Simulation summary

[PBEsol] ScMn2 Laves phase: energy of formation = -0.13 eV per atom